DFT results

Task: estimate the PET-MAD-S 1.6 (machine-learned potential) result for Sn4C3Ge [I-42m].
Answer: formation energy 0.7 eV atom⁻¹

Task: estimate the r²SCAN+D3(BJ)-ATM result for ordered Mg0.6Zn0.4S [R3m] (remark: doubtful: it includes the strain energy of another functional's geometry).
Answer: formation energy -1.4 eV atom⁻¹

Task: estimate the SevenNet-l3i5 (machine-learned potential) result for RhAgS2 [R3m].
Answer: formation energy -0.3 eV atom⁻¹

Q: What does PET-MAD-S 1.6 (machine-learned potential) give for LiTiZnGa [Pmmm]?
A: The formation energy is -0.3 eV atom⁻¹.

Q: What does mBEEF give for InPdAuLa [R3m] (remark: doubtful: it includes the strain energy of another functional's geometry)?
A: The formation energy is -0.8 eV atom⁻¹.

Q: What does r²SCAN+rVV10 give for GaCoBa2 [R3m]?
A: The formation energy is 0.0 eV atom⁻¹.

Task: estimate the HSE06 result for ZnRu2La2 [Immm].
Answer: formation energy -0.3 eV atom⁻¹

Task: estimate the BEEF-vdW result for Cu3NbMg2 [P4/mmm].
Answer: formation energy 0.0 eV atom⁻¹

Q: What does PBEsol+SOC give for BaPtCuZn [R3m] (remark: doubtful: it includes the strain energy of another functional's geometry)?
A: The formation energy is -0.4 eV atom⁻¹.

Measurements on CoAl (CsCl type, Pm-3m) find a formation enthalpy of -26.4 kcal/mol.
Q: What does r2SCAN give for CoAl [P4/mmm]?
A: The formation energy is -0.5 eV atom⁻¹.

Task: estimate the PET-MAD-S 1.6 (machine-learned potential) result for HfZnF6 [R-3].
Answer: formation energy -3.5 eV atom⁻¹

Task: estimate the r2SCAN result for TiSi4C5 [I-4m2].
Answer: formation energy -0.3 eV atom⁻¹

Q: What does SevenNet-l3i5+D3(BJ) (machine-learned potential) give for AgZn2AlO4 [I-42m]?
A: The formation energy is -1.6 eV atom⁻¹.

Task: estimate the PBEsol result for pseudobrookite-type TiGa2O5.
Answer: formation energy -2.3 eV atom⁻¹

Q: What does LDA give for Al2Ga2BP5 [R3m] (remark: doubtful: it includes the strain energy of another functional's geometry)?
A: The formation energy is -0.3 eV atom⁻¹.

Q: What does PET-MAD-S 1.6 (machine-learned potential) give for Cd2GeTe4 [I-4]?
A: The formation energy is -0.4 eV atom⁻¹.

Q: What does r2SCAN give for Sn2C3Si3 [R3m]?
A: The formation energy is 1.1 eV atom⁻¹.

Task: estimate the PET-OMAD-S (machine-learned potential) result for AgRuMo4W2 [Pmmm].
Answer: formation energy 0.2 eV atom⁻¹

Task: estimate the PET-OMAD-S (machine-learned potential) result for Al2C [P63/mmc] (remark: doubtful: it includes the strain energy of another functional's geometry).
Answer: formation energy 0.0 eV atom⁻¹

Task: estimate the HSE06 result for CdHgSnSiBi4 [I-4].
Answer: formation energy 0.1 eV atom⁻¹

Task: estimate the RPA@r²SCAN result for PbV5 [Cmmm].
Answer: formation energy 0.1 eV atom⁻¹

Task: estimate the PET-OMat-S (machine-learned potential) result for Na2LiN9 [C2/m].
Answer: formation energy -0.2 eV atom⁻¹

Task: estimate the PET-OMAD-S (machine-learned potential) result for Ba2AgCuS4 [P4/mmm].
Answer: formation energy -1.1 eV atom⁻¹

Task: estimate the PBEsol result for Nb5TaC3N3 [P3m1].
Answer: formation energy -1.0 eV atom⁻¹

Task: estimate the SCAN+rVV10 result for In2Sb2SeSTe4 [Cm].
Answer: formation energy -0.3 eV atom⁻¹

Q: What does r²SCAN+SOC give for LaBaTeS [C2/m]?
A: The formation energy is -2.1 eV atom⁻¹.

Q: What does r²SCAN+SOC give for HfZrAg [I4mm]?
A: The formation energy is -0.1 eV atom⁻¹.

Q: What does PBEsol+D3(BJ) give for SnInSb [F-43m]?
A: The formation energy is 0.2 eV atom⁻¹.

Task: estimate the HSE06 result for Al2InSc2N5 [R3m].
Answer: formation energy -1.2 eV atom⁻¹

Q: What does HSE06 give for Mg2Ir2Al [Immm] (remark: doubtful: it includes the strain energy of another functional's geometry)?
A: The formation energy is -0.6 eV atom⁻¹.

Q: What does r2SCAN give for BiN2F5 [Immm] (remark: doubtful: it includes the strain energy of another functional's geometry)?
A: The formation energy is -1.4 eV atom⁻¹.

Q: What does HSE06 give for AgYSrSe3 [Cmcm]?
A: The formation energy is -1.7 eV atom⁻¹.